Simulation summary

According to rev-vdW-DF2//r2SCAN+rVV10, the reaction Pb* + 2 F* + SiCl4(g) → Pb vacancy + PbFCl(g) + SiFCl3(g) at a top Pb atom (originally bonded to 7 F) on β-PbF2(111) (1.35 nm² cell) (remark: r2SCAN+rVV10 missed its lab check on which materials etch; may include a rearrangement of the surface; the vacancy's form may be peculiar to r2SCAN+rVV10) has an overall reaction energy per atom removed of 2.47 eV.

At the r2SCAN on r2SCAN+rVV10 geometries level, a C atom (in CH3AlClO3; bonded to 2 H, O and Al) of the adsorbed product of the step O-AlMeCl* + O3 → O-AlCl(CH2-OOOH)* (earlier: AlMe2Cl monomer binds at O-H and loses Me as CH4) on low-cristobalite SiO2 (101) facet terminated by single silanols at 4.9/nm² (θ = 0.61 nm⁻²) (remark: the product may have lower forms) shows a Bader charge of C (ground state) of -0.21 e, a Bader charge of C (with the core hole, counting its charge) of -0.82 e and an adsorbate's gain of Bader electrons with the core hole (which overstates the charge transfer) of 0.11.

According to rev-vdW-DF2, AlH(CH3) adsorbed on Al-terminated RuAl(100) precovered with 2.5 Me-amd per nm² (1.61 nm² cell, Me-amd: N,N'-dimethylacetamidinate) has a net Bader charge on the adsorbate of 0.47 e, a work function change on adsorption of 0.00 eV and a highest harmonic wavenumber of the adsorbate of 3000 cm-1.

According to r2SCAN with a full core hole, an O atom (neighbours Zn at 1.88 Å (which has 4 O), Zn at 1.95 Å (4 O), Zn at 1.96 Å (4 O)) in a-In-Zn-O (cation ratio In:Zn = 1:3) (no defects, quench #5, broadening = 1 eV, energy calibrated to expt. ZnO peak) (remark: such values missed their lab check; a learned potential made the glass) has an onset of the O K-edge absorption (where the cross-section reaches 0.25 Mb) of 531.51 eV, a centroid of the O K-edge absorption (over 528 to 548 eV) of 538.40 eV, a peak energy of the O K-edge absorption (1st of 3 peaks) of 534.8 eV, a peak energy of the O K-edge absorption (2nd of 3 peaks) of 539.6 eV and a peak energy of the O K-edge absorption (3rd of 3 peaks) of 543.2 eV.

At the LAK ΔSCF on r2SCAN geometries level, the O atom (of those within 4 Å) whose 1s level changes most at an O vacancy holding one H (charge -1; with two electrons trapped on metals) in a-Ga-Zn-O (cation ratio Ga:Zn = 2:1) (remark: not checked against measurements; a learned potential made the glass; some sites may ionize in a larger cell; some sites include a lasting rearrangement of the glass) shows a scatter (1σ) of the core-level O 1s binding-energy shift (over 26 sites) of 0.41 eV.

According to RPBE//rev-vdW-DF2, adsorbed N2H4 on Mo(110) with preadsorbed (CH3)3CN at 2.9 per nm² (in-plane cell area 1.75 nm²) (remark: the same calculation in rev-vdW-DF2 missed its lab check on clean surfaces; the clean surface's cell may differ in width) has a change in adsorption energy from the clean surface (positive if weaker) of 0.91 eV.

At the HSE06 ΔSCF level, an O atom (bonded to 2 Al at 1.85 to 1.94 Å, 1 Hf at 2.32 Å and 1 Zr at 2.34 Å; 2.4 Å from the defect's centre; 0.3 Å into the amorphous Al2O3 from the interface) at an O vacancy (charge -1; spin moment 1 μB; at the interface) in a stack of orthorhombic Hf0.5Zr0.5O2(100) slab supported on non-crystalline Al2O3 (remark: atoms' shifts narrowly missed their lab check; one small model of the interface; the alloy is an ordered stand-in; the mean of any spin-split line) shows a core-level O 1s binding-energy shift (relative to the same atom without the defect) of -0.23 eV.

At the PBEsol level, the band of the symmetric Si-C stretch of CH3 bonded to Si (one mode per cell) at the reacting site after the step SiMe3(NMe2) → SiMe3* + NMe2* on bare hexagonal La2O3(0001) (1.2 nm² cell) (remark: not checked against measurements; the product may have lower forms) shows an infrared intensity (per cell, field normal to the surface) of 0.1 km/mol.

At the HSE06 band edges on the r2SCAN+rVV10 line-up level, a shorted capacitor of polar (Pca21) HfO2 (001) between Mo(110) electrodes (8 cation planes thick, bcc Mo strained to fit the film, abrupt single-domain model, polarization counted from cubic fluorite, with 1/2 H added for each outermost cation at its top interface, polarized toward the top interface) (remark: this method missed its lab check) shows an electron barrier (interface that the polarization points away from) of 2.36 eV, an electron barrier (interface that the polarization points toward) of 2.68 eV, a hole barrier (interface that the polarization points away from) of 3.79 eV and a hole barrier (interface that the polarization points toward) of 3.47 eV.

At the r2SCAN on r2SCAN+rVV10 geometries level, a C atom (bonded to 2 H, O and C) of intact adsorbed EtOH on bare, unpassivated amorphous HfO2 (θ = 0.84 nm⁻²) (remark: one small patch, and a learned potential made the glass; at best metastable, as a reacted form is lower) shows a Bader charge of C (ground state) of 0.46 e, a Bader charge of C (with the core hole, counting its charge) of -0.60 e and an adsorbate's gain of Bader electrons with the core hole (which overstates the charge transfer) of 0.16.

According to r2SCAN ΔSCF on HSE06 geometries, an O atom (bonded to 2 Si at 1.60 to 1.63 Å with an angle of 158°; 3.5 Å from the defect's centre; 1.0 Å into the Si from the interface) at a Si dangling bond (backed by three Si, a model of the Pb1 centre) with added O (charge 0; spin moment 1 μB; 0.6 Å into the Si from the interface) in a stack of SiO2 on (001)-oriented Si (remark: atoms' shifts narrowly missed their lab check; one small model of the interface; the mean of any spin-split line; the defect has rebonded away from its first site) has a core-level O 1s binding-energy shift (relative to the same atom without the defect) of -0.03 eV.

At the optB88-vdW//rev-vdW-DF2 level, the reaction 2 MoOCl4(g) + 4 NH3(g) → Mo2N(s) + 3/2 N2(g) + 8 HCl(g) + 2 H2O(g) (remark: this method missed its lab check, putting depositions too far uphill) shows an electronic reaction energy of 4.27 eV, a reaction free energy with each gas at 1 bar (200 °C) of -0.06 eV, a reaction free energy with each gas at 1 bar (300 °C) of -0.78 eV and a reaction free energy with each gas at 1 bar (400 °C) of -1.51 eV.

At the r2SCAN level, the complex formed by Be incorporated on the Si sublattice and Ga incorporated on the Si sublattice (Be_Si–Ga_Si) in 4H-SiC (space group P63mc) (polytype 4H, defect charge -1, Si position with 4-fold C coordination at 1.89-1.90 Å) (remark: the ground state's spin is unsure) shows a Bader charge of C (one atom 1.3 Å from the defect's centre) of -2.28 e, a Bader charge of C (mean over 2 atoms 2.4 Å from the defect's centre, the lower in value of 2 sorts there) of -2.78 e, a Bader charge of C (mean over 2 atoms 2.4 Å from the defect's centre, the higher in value of 2 sorts there) of -2.53 e, a Bader charge of Si (mean over 2 atoms 2.6 Å from the defect's centre) of 2.77 e, a Bader charge of Si (one atom 2.8 Å from the defect's centre) of 2.78 e and a Bader charge of Si (one atom 3.3 Å from the defect's centre) of 2.78 e.

At the HSE06 level, AlN (wurtzite), Sr content 25% and Ge content 25% of cation sites (zero pressure, one Al24Sr12Ge12N48 SQS) shows a static permittivity perpendicular to c (at fixed strain) of 10.66 and a static permittivity along c (at fixed strain) of 12.97.

At the LAK on r2SCAN geometries level, an O atom (bonded to 3 Ga; to 2 Ga without the defect; 3.27 Å from the defect) at an O vacancy holding two H (charge 0; as two H on metals; the missing O was bonded to 3 Ga; nearest metals Ga at 1.6 Å, Ga at 2.0 Å, Ga at 2.1 Å, Ga at 3.0 Å and Ga at 3.6 Å) in a-Ga2O3 (remark: such values missed their lab check; a learned potential made the glass) shows a quadrupole coupling C_Q of ¹⁷O of 4.28 MHz.

According to DLPNO-CCSD(T)/CBS//B3LYP-D4 plus ωB97M-V/SMD solvation, Si-Si bond cleavage in SiH2(OH)-SiH3 (a cluster model of silicon) by NH2O⁻ in aqueous solution (3 added explicit waters, c(etchant) = 1 mol/L, along the associative path) (remark: this method missed its lab check) has a Gibbs energy of the product complex relative to the separated reactants (25 °C) of -106.8 kJ/mol.

At the HSE06 on r2SCAN geometries level, Ga-site Cr at a full basal ⟨a⟩ screw dislocation in GaN (space group P63mc) (Burgers vector 1/3⟨11-20⟩, line along ⟨11-20⟩, core structure: shuffle set, in the middle of a six-membered ring, one defect per 12.7 Å of line) (remark: not checked against measurements) shows a most stable charge state (at the core, Fermi level at mid-gap) of 0.00 e, a most stable charge state (in the bulk, Fermi level at mid-gap) of 1 e, a transition level above the bulk valence band (+1/0, at the core) of 1.25 eV, a transition level above the bulk valence band (0/-1, at the core) of 2.48 eV, a transition level above the bulk valence band (+1/0, in the bulk) of 2.01 eV and a transition level above the bulk valence band (0/-1, in the bulk) of 3.05 eV.

According to r2SCAN, a Ga atom (bonded to 4 O; 3.15 Å from the defect) at interstitial H (charge -1; as H on metal; nearest metals Ga at 1.8 Å, In at 2.0 Å, In at 2.7 Å, Ga at 3.2 Å and In at 3.4 Å) in a-In-Ga-O (cation ratio In:Ga = 1:2) (remark: such values missed their lab check; a learned potential made the glass; usually not the lowest form at this charge) has a quadrupole coupling C_Q of ⁷¹Ga of 24.8 MHz and a field-gradient asymmetry η of 0.54.

According to r2SCAN, Au incorporated on the Mg sublattice (Au_Mg) in MgZnO2 (space group Pmc21) (alloy with ordered site occupancies) has a distance from the Au atom to its nearest neighbour, O (charge +2) of 2.01 Å, a displacement of the Au atom from the lattice site (charge +2) of 0.43 Å, a distance from the Au atom to its nearest neighbour, O (charge 0) of 2.05 Å, a displacement of the Au atom from the lattice site (charge 0) of 0.60 Å, a distance from the Au atom to its nearest neighbour, O (charge -1) of 2.06 Å and a displacement of the Au atom from the lattice site (charge -1) of 0.78 Å.

According to DD-RSH-CAM, Pb incorporated on the Cd sublattice (Pb_Cd) in cubic CdS (space group F-43m) has a distance from the Pb atom to its nearest neighbour, S (charge +2) of 2.50 Å, a displacement of the Pb atom from the lattice site (charge +2) of 0.01 Å, a distance from the Pb atom to its nearest neighbour, S (charge +1) of 2.65 Å and a displacement of the Pb atom from the lattice site (charge +1) of 0.02 Å.

At the LDA level, Pca2₁ HfO2 with 6.25% In on cation sites, compensated by vacancies on 1.56% of O sites ((001) film with εxx = εyy = 0% in the film plane, one Hf30In2O63 SQS supercell, homogeneous reversal via space group Pbcm, O atoms traversing the cation planes) (remark: the same calculation in r2SCAN+rVV10 missed its lab check; real films switch at far lower fields) shows an intrinsic coercive field from the path's steepest slope (forward) of 21.7 MV/cm and an intrinsic coercive field from the path's steepest slope (backward) of 19.6 MV/cm.

At the harmonic transition-state theory on optB88-vdW//rev-vdW-DF2 level, the reaction Ir(acac)(CO)2* → Ir(CH3C(O)CC(CH3)O)(CO)2* + H* on Ir(111) precovered with 23.0 B per nm² (1.61 nm² cell, acac: acetylacetonate) (remark: the same calculation in rev-vdW-DF2 missed its lab check on clean surfaces' barriers; the layer has a lower arrangement that the search missed; the search may have missed a lower arrangement of the layer; may be too fast, as any rise to the separated fragments isn't counted) shows a log10 of the forward rate constant in s⁻¹ (200 °C) of -10.5, a log10 of the forward rate constant in s⁻¹ (300 °C) of -6.2, a log10 of the forward rate constant in s⁻¹ (400 °C) of -3.1 and a log10 of the reaction probability per collision from the gas (300 °C) of -4.4.

According to r2SCAN+rVV10//rev-vdW-DF2, loss of one H atom from adsorbed C2H2 to the surface, forming CHC* and H*, on Al-terminated Ni2Al3(10-11) (remark: the same calculation in rev-vdW-DF2 missed its lab check) has an activation barrier from the adsorbed reactant of 1.61 eV and an energy of the transition state relative to the gas-phase reactant of -1.48 eV.

At the LC-ωPBE-D3(BJ)/SMD//B3LYP-D4 level, the NH3-assisted W-O hydrolysis step in aqueous etching of WO3 (modeled by the WO2(OH)-OWO2OH cluster) (hydrolysis reaction, 3 additional explicit waters, etchant concentration 1 mol/L) (remark: this method missed its lab check; the change with temperature is unreliable; the vibrations don't confirm a saddle; the metal has fewer neighbors than in many solids, so may react far more easily than its film; the metal may hold too few waters; ωB97M-V's barriers on metals are below measured ones; forms with a further bridge, which can be much lower, were left out) shows a log10 of the Eyring rate per bond in s⁻¹ (80 °C, 1 mol/L of etchant) of 6.2.